{"formula": "SnGe11", "sg": "P1, triclinic", "case": "point defect Sb(Ge) (site 9 of 11), 1 of 33 replaced", "xc": "r2SCAN", "DOS near E_F (about ±0.4 eV) [states/eV per atom]": 0.179}
{"formula": "AgAl (0001)", "sg": "P6_3/m, hexagonal", "case": "9.4 Å thick film", "xc": "SCAN+rVV10", "remark": "doubtful: it includes the strain energy of another functional's geometry", "surface energy γ [J/m²]": 0.99}
{"formula": "Mo2S3Te", "case": "point defect W(Mo) (next to 4 S and 2 Te) in a sheet, 1 of 12 replaced", "xc": "r2SCAN+rVV10", "remark": "doubtful", "EA [eV]": 4.75}
{"formula": "MgCdSTe", "sg": "I212121", "case": "neutral O interstitial, 32-atom cell", "xc": "PBEsol", "computed largest E_g near the Fermi energy [eV]": 1.281, "computed electronic gap between occupied and empty levels [eV]": 1.281}
{"formula": "CoPd2Pt2Ni4", "sg": "Imm2, orthorhombic", "xc": "PET-OMat-S (machine-learned potential)", "Voigt–Reuss–Hill shear modulus [GPa]": 73.21, "E_Hill [GPa]": 194.1, "maximum zone-centre vibrational frequency of the computational cell [cm-1]": 229.3, "energy relative to the composition-weighted average of CoPt4Ni4 and CoPd4Ni4 in their I4/mmm forms [meV per atom]": -6.302, "polycrystalline Poisson's ratio ν (Hill average)": 0.325, "polycrystalline P-wave velocity [km s⁻¹]": 4.726}
{"formula": "Cu3Au-type PtCu3 (311)", "case": "5.5 Å thick film", "xc": "PBEsol", "DOS near E_F (about ±0.2 eV) [states/eV per atom]": 0.432}
{"formula": "InAl3PSb3", "sg": "Pmm2, orthorhombic", "case": "neutral point defect V(Sb) (site 2 of 3), 32-atom supercell", "xc": "HSE06", "total magnetization of the cell [Bohr magnetons]": 0.999, "maximum spin magnetic moment on a single atom [Bohr magnetons]": 0.067}
{"formula": "titanium(II) telluride", "sg": "Pnma, orthorhombic", "case": "point defect P(Te), 1 of 16 replaced", "xc": "HSEsol", "DOS near E_F (about ±0.4 eV) [states/eV per atom]": 0.464}